DFT results

Crystal & Symmetry & Functional & Result \\
\hline
MgAg$_{4}$Bi & F$\bar{4}$3m, #216 & r2SCAN & volume 20.4 Å3/atom \\
Sc(NH$_{3}$)$_{3}$Cl$_{3}$ & P$\bar{1}$, #2 & r2SCAN+rVV10 & CBM effective mass 8.80 m₀ \\
Cs2K2PuO6 & C2/m & r2SCAN+SOC & r2SCAN-calculated gap including spin-orbit effects 0.46 eV \\
La3Ni4P4O2 & I4/mmm & r2SCAN & reflectance (λ = 450 nm) 32 %; reflectance (λ = 550 nm) 30 %; reflectance (λ = 633 nm) 40 %; reflectance (λ = 650 nm) 43 % \\